Computed values

According to r2SCAN, Al35N36Sc (No. 156) has a bulk modulus of 208 GPa. At the r2SCAN level, Al2MgO4 (No. 122) shows a bulk modulus of 143 GPa. When Al2MgO4 (spinel, Fd-3m) is measured, the bulk modulus is 194 GPa (high-pressure structure study). According to r2SCAN, CuS2Zr (No. 156) has a bulk modulus of 103 GPa. According to r2SCAN+U, NaMnOF2 (Cmcm) has a bulk modulus of 85 GPa. According to r2SCAN, SrCoN (Cmcm) has a bulk modulus of 70 GPa. According to r2SCAN, MnMoRu6 (No. 187) has a bulk modulus of 278 GPa. At the r2SCAN+U level, CaCrMoO4 (No. 59) shows a bulk modulus of 125 GPa. At the r2SCAN level, Fe3Ir4Ga (P42/mmc) shows a bulk modulus of 255 GPa. According to r2SCAN, Pt2NiIn (Cmcm) has a bulk modulus of 183 GPa. According to r2SCAN, CaCo2P2 (No. 164) has a bulk modulus of 116 GPa. According to r2SCAN+U, Ti11V13O54 (P-1) has a bulk modulus of 13 GPa. At the r2SCAN level, CoCuPb9Pd8Zr9 (No. 119) shows a bulk modulus of 118 GPa. At the r2SCAN level, CGaV3 (No. 63) shows a bulk modulus of 195 GPa. According to r2SCAN+rVV10, Ba2HgSn (Fm-3m) has a bulk modulus of 30 GPa. According to r2SCAN, O5Sc6 (No. 12) has a bulk modulus of 166 GPa. At the r2SCAN level, IrReTa (No. 141) shows a bulk modulus of 315 GPa. According to r2SCAN, K3MnO3 (No. 14) has a bulk modulus of 43 GPa. At the PBEsol level, AlFeSc (No. 74) shows a bulk modulus of 114 GPa. At the PBEsol level, MnRh2Sc2Ti (No. 164) shows a bulk modulus of 157 GPa. At the r2SCAN level, GaMn4Zn4 (No. 139) shows a bulk modulus of 92 GPa. According to r2SCAN, Fe8NbSn4Ta2Ti (No. 123) has a bulk modulus of 151 GPa. At the r2SCAN level, Nb2V5MnSiB4 (Imm2) shows a bulk modulus of 192 GPa. At the r2SCAN level, B6Co3Ni20 (No. 225) shows a bulk modulus of 240 GPa. At the r2SCAN+rVV10 level, PbPuTe2 (R-3m) shows a bulk modulus of 44 GPa.